Simulation summary

| Compound | Space group | Case | Method | Remark | Result |
|---|---|---|---|---|---|
| Mn2HgS2Te | Imm2 | - | GGA-PBEsol | not the ground state | net magnetic moment 1.65 μB/atom |
| La2NiPtO6 | C2/m | spins parallel | PBEsol+U | - | net magnetic moment 0.20 μB/atom |
| VTiSe3Te | Cm, no. 8 | - | SevenNet-l3i5 (machine-learned potential) | doubtful: it includes the strain energy of another functional's geometry | formation energy -0.80 eV/atom |
| Ba2IrCuAl4 | Amm2, no. 38 | - | r²SCAN | - | lattice constant a 7.300 Å; lattice constant b 4.234 Å; lattice constant c 12.35 Å; density 5.554 g/cm³; mean distance to the nearest neighbour 2.704 Å |
| W3Pd2 | I4/mmm, no. 139 | biaxially strained by +3% in the (110) plane | HSE | - | computed band gap 0.00 eV |
| LiBaYICl5 | P1, no. 1 | - | DFT-LDA | doubtful | hole mass (harmonic mean over directions) 3.917 m_e |
| TiPd7 | Fm-3m, no. 225 | under an applied pressure of 3 GPa | r²SCAN | - | Poisson's ratio (Hill average) 0.349; longitudinal speed of sound in a polycrystal 5.177 km/s; transverse speed of sound in a polycrystal 2.494 km/s; elastic Debye temperature 340.7 K |
| Lu2Sc6SbAs7 | Imm2, no. 44 | - | GGA-PBEsol | - | volume 21.1 Å³/atom |
| CoSbTe | Pmn2_1, no. 31 | - | r²SCAN | - | formation energy -0.20 eV/atom |
| YAu4Ag2 | I4/mmm, no. 139 | - | MS2 | - | formation energy -0.39 eV/atom |
| H8NC3Cl | P2_1/c, no. 14 | -1.2% strain applied along the [010] axis | r²SCAN | - | hole mass (harmonic mean over directions) 3.474 m_e |
| Ru9Co | P-6m2, no. 187 | - | N12 | - | net magnetic moment 0.12 μB/atom |
| V2S3Se | P3m1 | - | vdW-DF2 | - | formation energy -0.89 eV/atom |
| W2FeB2 | P4/mbm, no. 127 | uniaxially strained by +1.5% along [001], zero transverse strain | PBEsol+SOC | - | density of states within about 0.2 eV of the Fermi level 0.516 states/eV per atom; largest spin moment on one atom 1.527 μB; largest orbital moment on one atom, in size 0.107 μB |
| ZrNb3MoN5 | Imm2, no. 44 | - | GGA-PBEsol | - | density of states within about 0.2 eV of the Fermi level 0.343 states/eV per atom |
| LaNiAs2 | P4/nmm | +2% biaxial strain in the (001) plane, other dimensions held | r2SCAN+SOC | - | density of states within about 0.2 eV of the Fermi level 0.711 states/eV per atom |